α-cristobalite SiO2(101) with a single-silanol density of 4.9 nm⁻², reaction O-H* + O-AlMe2* → (O)2AlMe* + CH4 (later ligand exchange; following O-H* + AlMe3 → O-AlMe2* + CH4; the grafted Al is bonded to one O and one OH of the surface), 1.63 nm² supercell; HSE06-D3(BJ)//r²SCAN+rVV10; slab ε_LUMO referenced to the vacuum level (after the step, any evolved gas removed) -1.35 eV